With DFT-LDA, we obtain for Cs2KCo3Se6 (No. 12) a computed Eg^dir of 0.530 eV.
With DFT-LDA, we obtain for SrIn4 (No. 139) (remark: doubtful: it includes the strain energy of another functional's geometry) an E_f of -0.33 eV atom⁻¹.
With HSE06 hybrid DFT, we obtain for ordered PbGe0.5Sn0.5 (No. 166) a lowest zone-centre optic mode frequency (negative when imaginary) of 22.93 cm⁻¹.
Calculations on InAl2NAs2 (P3m1) with DFT (PBEsol) yield a volume per atom of 20.1 Å3/atom.